Simulation summary

Ge3 Si1 Sn4 (space group Cm, no. 8); PBE; mixing energy relative to SnGe and SnSi in the Imm2 structure 5.851 meV atom⁻¹